First-principles data

* tetragonal ZnFeS2 (#115), (101) surface: r²SCAN (remark: may be polar) surface energy 0.80 J/m²